DFT results

[r2SCAN+rVV10] polar orthorhombic (Pca21) Hf0.5Zr0.5O2 with Al on 6.25% of the cation sites and compensating vacancies on 1.56% of the O sites, (001) film at -1% biaxial strain, one quasi-random Hf15Zr15Al2O63 cell, uniform polarization reversal through the tetragonal structure (remark: not checked against measurements; the tetragonal structure is distorted): ferroelectric switching barrier = 57.0 meV per formula unit, energy of the switched state relative to the initial state, with the dopant sites unchanged = 41.2 meV per formula unit, P_sp (half the switching charge along c) = 47.6 μC cm⁻²
[r2SCAN + spin-orbit coupling] BaIrP (#198), r2SCAN-optimized geometry: ballistic conductance per unit area across the (001) plane = 0.177 ×10¹⁵ S/m², ballistic conductance per unit area across the (110) plane = 0.182 ×10¹⁵ S/m², ballistic conductance per unit area across the (111) plane = 0.189 ×10¹⁵ S/m²
[r2SCAN+rVV10] bare Pt(111), tricarbonyl(1,3-cyclohexadiene)ruthenium adsorbed, 1.07 nm² cell (remark: its electronic state is in doubt; the adsorbed molecule has a nearly broken bond): change in the cell's dipole moment on adsorption (positive if its positive end points outward) = 0.74 e Å, adsorption-induced change in work function, ΔW = -1.25 eV, ZPE correction to the adsorption energy = -0.01 eV, harmonic-limit adsorption entropy at 250 °C, 1 bar = -233 J/(mol K)
[HSE06] 4H-SiC, Ti_i defect, M_tot = 2 μ_B at q = +2, M_tot = 3 μ_B at q = +1 (remark: such values missed their lab check): E(q = +2, R_eq of q = +1) − E(q = +2, R_eq of q = +2) = 0.35 eV, Huang–Rhys factor on the q = +2 potential energy surface, starting from the q = +1 structure = 4.9, effective harmonic phonon energy of the q = +2 potential energy curve in the +2/+1 configuration coordinate diagram = 62 meV, E(q = +1, R_eq of q = +2) − E(q = +1, R_eq of q = +1) = 0.32 eV, Huang–Rhys factor on the q = +1 potential energy surface, starting from the q = +2 structure = 4.6, effective harmonic phonon energy of the q = +1 potential energy curve in the +2/+1 configuration coordinate diagram = 61 meV
[r2SCAN+rVV10 on rescaled rev-vdW-DF2 geometries] Cu substituting for one Al atom at a depth of 2.4 Å in Al(111) (remark: the same calculation in rev-vdW-DF2 missed its lab check on pure metals): Cu-for-Al substitution energy vs. solid copper and aluminum = -0.02 eV, ΔE_seg (this site minus the equivalent site at 4.7 Å depth) = -0.01 eV
[PBE0-D3(BJ)//ωB97X-D3(BJ)] the gas-phase dissociative ionization e⁻ + Hf(vinyl)(OMe)3 → Hf(vinyl)(OMe)2 + OCH3⁺ (rearranged) + 2 e⁻ (remark: not checked against measurements): thermochemical threshold at 0 K = 12.42 eV
[HSE06] GaN, Li_Ga defect, charge 0, spin 1, about Cs symmetry, nucleus: N with 3 Ga at 1.89 to 1.91 Å and 1 Li at 1.91 Å, 3.4 Å from the atom with the most spin, mean of 2 alike: principal component of A(¹⁴N) with the smallest absolute value = 0.78 MHz, principal component of A(¹⁴N) with the second-largest magnitude = 1.42 MHz, largest-magnitude principal value of the ¹⁴N hyperfine tensor = 5.01 MHz, part of the ¹⁴N hyperfine constant a_iso due to core-electron spin polarization = -1.54 MHz
[HSE06] Si, Sn_Si-Zn_Si associate, defect charge -1, electron spin 1/2, point symmetry close to C_3v: total spin-up minus spin-down population of the Si atoms = 0.54 electrons, total spin-up minus spin-down population of the Sn atoms = 0.31 electrons, total spin-up minus spin-down population of the Zn atoms = 0.15 electrons
[ωB97M-V/SMD//B3LYP-D4 with no outer waters] aqueous [Ni(C7H5N2)(H2O)5]⁺, octahedral, triplet, ligand bound by 1 ring N; ligand, in any protonation state: benzimidazole: Wiberg index of the bond between nickel and the ligand's endocyclic nitrogen = 0.28, smallest Wiberg bond order among the Ni–OH2 bonds = 0.14, highest Wiberg bond index (WBI) between Ni and a coordinated water molecule = 0.15
[rev-vdW-DF2] adsorbed AlHF2 on Al/Co-terminated CoAl(110): change in zero-point energy upon adsorption = 0.02 eV, net Bader charge of the adsorbate = -0.04 e, ΔΦ upon adsorption (1 adsorbate per 0.91 nm²) = 0.64 eV, maximum harmonic vibrational wavenumber of the adsorbate = 1772 cm⁻¹
[transition-state theory on r2SCAN+rVV10] bare W(110), HfCl4 adsorbed on a full inhibitor layer of CF3COOH (bound by CF3COOH → C2OF3* + O* + ½ H2; 3.4 per nm²), less one molecule per cell,, 1.48 nm² cell, gas at 10 Pa (remark: not checked against measurements; with estimated vibrations): log10 of the equilibrium fractional coverage of the molecular (non-dissociated) precursor state at 250 °C, ignoring its reactions = -0.2
[rev-vdW-DF2] hydroxylated α-Al2O3(0001), with 15.3 bridging OH per nm², ordered monolayer of the silanetriol C10H7F17O3Si (O-H* + R-Si(OH)3 → O-Si(OH)2R* + H2O, R = 1H,1H,2H,2H-perfluorodecyl), 3.41 molecules per nm², 2 per cell (remark: not checked against measurements; the silanes aren't cross-linked): monolayer formation energy per molecule from the uncoated substrate and the vapor (negative values favorable) = -0.96 eV, reaction energy per unit area relative to the uncoated surface and gas-phase molecules (negative = favorable) = -3.3 eV/nm²
[one-shot HSE06 on r2SCAN+rVV10 orbitals and geometries] unsupported (011) nanosheet comprising 8 cationic layers of orthorhombic Pca21-ZrO2, polar c axis, coverage of 1 NH3 per 38 Å² on each face (remark: not checked against measurements; includes the effect of the field from its faces' net charge; it may have no barrier to the lower form; only metastable): slab energy in excess of the bulk crystal and free NH3 at 0 K, divided by the total area of both surfaces = 1.112 J/m2, energy with respect to the bulk monoclinic (P21/c) phase and isolated NH3 at 0 K = 390.5 meV per cation
[PBE0-D3(BJ)//ωB97X-D3(BJ)] gaseous SiH2, name: silylene (remark: not checked against measurements): EA_vert = 1.20 eV, anion vertical electron detachment energy (VEDE) = 1.22 eV
[rev-vdW-DF2] reaction ScBr* → Sc* + Br* on Al/Sc-terminated Al3Sc(111) precovered with 12.1 N per nm², supercell area of 1.16 nm² (remark: this method puts whole depositions too far uphill; the surface itself rearranges; the layer rearranges into a higher form than its reference, and a lower one may exist; the layer rearranges into a lower form than its reference; an adsorbed state may be short-lived; the layer has a lower arrangement that the search missed; may include a further rebuilding of the surface): reaction energy at infinite separation of the adsorbed species = 0.29 eV
[HSE06 on r2SCAN geometries] amorphous multicomponent oxide with In, Ga and Zn cations in a mole ratio of 5:1:3, In atom (neighbours O at 2.05, 2.13, 2.20, 2.21 and 2.37 Å; H at 2.20 Å; nearest metal In at 3.09 Å; 2.2 Å from the defect) at interstitial H (charge 0; as H on metal; nearest metals Zn at 1.7 Å, In at 2.2 Å, Zn at 2.6 Å, Ga at 3.0 Å and Ga at 3.2 Å) (remark: a learned potential made the glass; the structure isn't a minimum in HSE06; this form is never the stable one in HSE06): spin-up minus spin-down s-electron count in the atomic PAW sphere = -0.005 electrons, on-site p spin magnetisation within the PAW radius = 0.002 electrons, l = 2 spin population in the atom's PAW augmentation sphere = 0.008 electrons